* gaseous IrH(CO)4, name: tetracarbonylhydridoiridium: ωB97M-V//ωB97X-D3(BJ) Ir 5d character of the orbital vacated on vertical ionization 48 %, C 2p character of the orbital vacated on vertical ionization 19 %, O 2p character of the orbital vacated on vertical ionization 15 %, C 2s character of the orbital vacated on vertical ionization 12 %, portion of the vertically ionised orbital falling outside the shells occupied in the free atoms 5 %, root-mean-square orbital radius r_rms of the electron removed by vertical ionization 1.8 Å